Ga4AuPd3La2 (P-4m2, tetragonal) was studied in DFT (r2SCAN), where its plasma frequency equals 4.48 eV, its rms Fermi velocity equals 4.95 ×10⁵ m/s, its resistivity times mean free path equals 12.6 ×10⁻¹⁶ Ω m², its lowest plasma frequency equals 3.26 eV, its highest plasma frequency equals 4.98 eV and its resistivity times mean free path along best axis equals 9.98 ×10⁻¹⁶ Ω m².
Within DFT (r2SCAN), Zn3PtZr (P21/m, monoclinic) is found to have a plasma frequency of 4.01 eV, a rms Fermi velocity of 4.62 ×10⁵ m/s, a resistivity times mean free path of 14.7 ×10⁻¹⁶ Ω m², a lowest plasma frequency of 3.39 eV, a highest plasma frequency of 4.85 eV and a resistivity times mean free path along best axis of 10.2 ×10⁻¹⁶ Ω m².